When CsLi2SbS4 (I-42m) is calculated with r2SCAN+rVV10, the average electron effective mass is 0.77 m0.
We ran r2SCAN meta-GGA on FrAcF4 (P4/mmm) and found that its average electron effective mass is 0.48 m0.